Formula & Space group & System & Functional & Remark & Result & observed \\
\hline
hexagonal Mg1 Mo1 N2 & P6$_3$/mmc & - & r2SCAN & - & ρ$_{calc}$ 6.38 g/cm³; ΔE vs. competing phases -217 meV atom⁻¹; cohesive energy per atom 5.30 eV atom⁻¹ & - \\
rhombohedral Co1 Li2 Mn3 O8 & R3m & transition: Curie & r2SCAN fit to orders, Monte Carlo & - & Curie point from a fit to magnetic orderings 190 K & LiCo0.5Mn1.5O4 (alloy, spinel): Curie temperature 50 K \\
hexagonal Mn2 Nb1 Sc1 Si2 & P-62m & double counting: fixed, kelvin: 600 & PBEsol+DMFT at 600 K with a fixed double counting, paramagnetic & - & DMFT spectral gap in the paramagnetic state 0.0 eV; largest dynamically screened local magnetic moment along a single axis in the paramagnetic phase (DMFT) 2.1 μB; largest single-axis instantaneous local moment from dynamical mean-field theory 2.76 μB & - \\
rhombohedral Ba1 C2 Ca1 O6 & R-3 & - & HSE06 & - & calculated electronic band gap 6.69 eV & - \\
triclinic F18 Sr3 Ti4 & P-1 & - & r2SCAN & - & ρ$_{calc}$ 3.56 g/cm³; ΔE vs. competing phases 74 meV atom⁻¹; cohesive energy per atom 5.40 eV atom⁻¹ & - \\
hexagonal Br6 O1 Sr4 & P6$_3$mc & - & r2SCAN+rVV10 & - & total magnetic moment per atom 0.00 μB per atom & - \\
Ca4FeO5 & C2/m & - & PBE+U & - & ρ$_{calc}$ 3.68 g/cm³ & - \\
Na2Mo5O4N5 & P4/mmm & - & PBE & - & K$_0$ 204 GPa & - \\
orthorhombic Ga1 Pa1 Pt1 & Pnma & - & r2SCAN & the magnetic order is undecided & highest magnetic moment on any atom 0.16 μB; net magnetization 0.00 T; Fermi-level spin polarization magnitude 0.0 %; lowest energy among non-FM spin configurations, referenced to FM -1 meV per magnetic atom & - \\
monoclinic Cr2 Hf1 Mg1 N4 & P2/m & - & r2SCANh & - & r²SCANh bandgap E$_g$ 2.17 eV; difference between the direct and fundamental band gaps (r2SCANh) 0.28 eV & - \\
tetragonal Ca1 F5 Y1 & P4/mmm & - & HSE06 & - & calculated electronic band gap 8.05 eV & - \\
rhombohedral O6 Pb1 Sr1 Ta1 Tl1 & R3 & - & r2SCAN & - & ε$_∞$ (r2SCAN) 5.70 & - \\
monoclinic Cu3 O4 & C2/m & - & r2SCAN+rVV10 & - & ρ$_{calc}$ 5.94 g/cm³; ΔE vs. competing phases 52 meV atom⁻¹; cohesive energy per atom 4.06 eV atom⁻¹; density of states at the Fermi level 0.24 per eV per atom & - \\
tetragonal Ge1 Mn1 Na1 & P4/nmm & - & r2SCAN & - & total magnetic moment per atom 1.31 μB per atom & - \\
K2CoF6 & Fm-3m & - & r2SCAN+U & - & ρ$_{calc}$ 3.18 g/cm³; ΔE vs. competing phases -99 meV atom⁻¹ & - \\
tetragonal Br2 Lu2 O5 Sr3 & I4/mmm & - & HSE06 & - & E$_f$ -3.00 eV atom⁻¹ & - \\